DFT results

HSE06 predicts that monoclinic FeCrSr$_{4}$O$_{6}$ (C2/m) (+0.8% uniaxial strain along [001]) has a magnetic moment of 0.00 Bohr magnetons per atom.
GGA-PBEsol predicts that MnCO3 (P2/c) (spins 120° spiral) has a magnetic moment of 0.00 Bohr magnetons per atom.
OFR2 predicts that Mn2Fe3Ga3 (Pmmm) has a magnetic moment of 1.50 Bohr magnetons per atom.
r²SCAN predicts that Mn2Pd3Au3 (Pmmm) has a magnetic moment of 1.17 Bohr magnetons per atom.
HSE06 gives tetragonal MoMnS$_{4}$Cl (P4/nmm) a magnetic moment of 0.00 Bohr magnetons per atom.
WC gives orthorhombic Bi$_{2}$Cu$_{3}$Co$_{3}$ (Amm2) a magnetic moment of 0.53 Bohr magnetons per atom.
OFR2 predicts that tetragonal NiCoScGe$_{2}$ (I-4m2) has a magnetic moment of 0.21 Bohr magnetons per atom.
GGA-PBEsol predicts that tetragonal IrNdSb (I4$_{1}$md) (at 3 GPa) has a magnetic moment of 1.04 Bohr magnetons per atom.
r²SCAN gives FePtO3 (Cmmm) a magnetic moment of 0.62 Bohr magnetons per atom.
r²SCAN predicts that MoAgCl6 (R-3) (+1% uniaxial strain along [1-100]) has a magnetic moment of 0.12 Bohr magnetons per atom.
WC gives tetragonal Cu$_{3}$CoSc$_{4}$ (P4/mmm) (remark: doubtful) a magnetic moment of 0.04 Bohr magnetons per atom.
GGA-PBEsol predicts that cubic Co$_{4}$RuNb (F-43m) (+1.5% biaxial strain in the (111) plane, other dimensions held) has a magnetic moment of 1.01 Bohr magnetons per atom.